1. ZnCa3BaTe5 [Cm]: PET-OMAD-S+D3(BJ) (machine-learned potential) ΔEf -1.32 eV per atom
2. HfSi4C5 [Cm]: DFT (LDA) (remark: doubtful: it includes the strain energy of another functional's geometry) ΔEf 0.53 eV per atom
3. AuPd2V [P4/mmm], +0.75% uniaxial strain along [100]: DFT-r2SCAN cell length c 7.864 Å, ρ 12.66 g/cm3, average nearest-neighbor distance ⟨dNN⟩ 2.674 Å, minimum first-shell coordination distance d_min of Au 2.761 Å, maximum first-shell bond length around gold 2.913 Å, ⟨ε⊥⟩ -0.232 %
4. GaIn3Se6 [R3], on the lattice of In3GaS6: DFT-PBEsol lowest optical phonon frequency at Γ (imaginary shown as negative) 37.37 1/cm
5. AlNa3P2 [Ibam]: DFT-HSE06 calculated band gap Eg 2.17 eV
6. InK3Br4 [I4/mmm], +2.4% biaxial strain in the (001) plane: DSH calculated band gap Eg 4.55 eV
7. VTiB4 [P6/mmm], 2 + 2 superlattice: DFT-HSE06 density of states within about 0.4 eV of the Fermi energy 0.223 states/eV per atom
8. LiRhSe2 [R-3m]: DFT-HSE06 calculated Eg (direct) 1.873 eV, median optical transition energy E_med 3.644 eV
9. CuIr2Ta [I4/mmm], +1.6% biaxial strain in the (001) plane: DFT-r2SCAN density of states within about 0.2 eV of the Fermi energy 0.423 states/eV per atom, ⟨vF⟩ 6.012 10⁵ m/s, energy relative to the unstrained structure 4.558 meV atom⁻¹, average of the two in-plane principal stresses (tension taken as positive) 3.166 GPa
10. GaIn3Te6 [R3]: DFT-r2SCAN volume 31.5 A^3/atom
11. FeNb2 [P-3m1], at 2.5 GPa: SevenNet-l3i5 (machine-learned potential) (remark: doubtful: it relaxed to a cell whose proportions differ from the given one's by over 8%) volume 15.2 A^3/atom
12. HfCu2Br6 [R-3]: optB88-vdW (remark: doubtful) mh* (harmonic average over directions) 1.204 m0
13. FeScO3 [Amm2], on the lattice of TiFeO3: mBEEF net magnetization 1.00 μB/atom
14. RhTeS2 [C2/m], +2.4% biaxial strain in the (001) plane: N12 density of states within about 0.2 eV of the Fermi energy 0.335 states/eV per atom, ⟨vF⟩ 5.453 10⁵ m/s, energy relative to the unstrained structure 11.33 meV atom⁻¹, average of the two in-plane principal stresses (tension taken as positive) 3.791 GPa
15. Ag3PS4 [Pmn2_1], +1% biaxial strain in the (100) plane, other dimensions held: DFT-r2SCAN energy relative to the unstrained structure 1.511 meV atom⁻¹, average of the two in-plane principal stresses (tension taken as positive) 1.124 GPa
16. NbZrHf2N4 [P3m1]: DFT-r2SCAN ρ 10.81 g/cm3, average nearest-neighbor distance ⟨dNN⟩ 2.240 Å, unit-cell parameter a 3.106 Å, cell length c 10.98 Å, mean distance between the zirconium site and the 6 closest atoms 2.292 Å